{"formula": "Cu-Al compound Cu3Al", "sg": "No. 139", "xc": "PET-OMat-S (machine-learned potential)", "mean atomic volume [Å3/atom]": 12.4}
{"formula": "LaNiZnGe (lanthanum nickel zinc germanide)", "sg": "No. 160", "xc": "PET-OMat-S (machine-learned potential)", "C44 [GPa]": 31.12, "Voigt-Reuss-Hill Poisson ratio ν_VRH": 0.326, "polycrystalline longitudinal sound velocity [km s⁻¹]": 4.158, "transverse acoustic velocity vT in polycrystalline form [km s⁻¹]": 2.114, "elastic Debye temperature θD [K]": 260.2}
{"formula": "cobalt monoboride (CoB)", "sg": "No. 62", "case": "biaxially strained by +3% in the (010) plane, cell otherwise fixed", "xc": "PBEsol", "density of electronic states g(E) within roughly 0.2 eV on either side of the Fermi level [states/eV per atom]": 0.264, "E_strain [meV per atom]": 29.00, "average in-plane normal stress (+ tensile, − compressive) [GPa]": 19.05}
{"formula": "CsSrCO3F", "sg": "P-6m2", "xc": "r2SCAN+D3(BJ)-ATM", "min. optical phonon freq. at Γ (imag. as negative) [1/cm]": 91.58, "mean high-frequency relative permittivity": 2.456, "n_avg (long-wavelength limit, mean over directions)": 1.567, "birefringence (ne − no)": -0.098}